Calculated properties

NbTl3S4 (I-43m)
functional: G0W0 from r2SCAN (with r2SCAN's spin-orbit coupling added)
theoretical direct QP gap (G₀W₀+SOC): 3.20 eV
theoretical ΔE_g (direct minus fundamental, SOC-corrected G0W0): 0.26 eV

cesium sodium bismuth chloride (P-3m1)
functional: G0W0 from r2SCAN (with r2SCAN's spin-orbit coupling added)
theoretical direct QP gap (G₀W₀+SOC): 5.37 eV
theoretical ΔE_g (direct minus fundamental, SOC-corrected G0W0): 0.37 eV

KNaMoO4 (C2/m)
functional: G0W0 from r2SCAN (with r2SCAN's spin-orbit coupling added)
theoretical direct QP gap (G₀W₀+SOC): 7.48 eV
theoretical ΔE_g (direct minus fundamental, SOC-corrected G0W0): 0.17 eV

Bi2Si6O15 (P63/m)
functional: G0W0 from r2SCAN (with r2SCAN's spin-orbit coupling added)
theoretical direct QP gap (G₀W₀+SOC): 6.92 eV
theoretical ΔE_g (direct minus fundamental, SOC-corrected G0W0): 0.00 eV

BaCa4Te5 (R-3m)
functional: G0W0 from r2SCAN (with r2SCAN's spin-orbit coupling added)
theoretical direct QP gap (G₀W₀+SOC): 3.61 eV
theoretical ΔE_g (direct minus fundamental, SOC-corrected G0W0): 0.96 eV

SnS2O7 (P3)
functional: G0W0 from r2SCAN (with r2SCAN's spin-orbit coupling added)
theoretical direct QP gap (G₀W₀+SOC): 6.47 eV
theoretical ΔE_g (direct minus fundamental, SOC-corrected G0W0): 0.03 eV

potassium tantalate (Pm-3m)
functional: G0W0 from r2SCAN (with r2SCAN's spin-orbit coupling added)
theoretical direct QP gap (G₀W₀+SOC): 4.40 eV
theoretical ΔE_g (direct minus fundamental, SOC-corrected G0W0): 0.65 eV